Task: estimate the r²SCAN result for OSn2 (Ibam).
Answer: net magnetic moment μ 0.0 Bohr magnetons per atom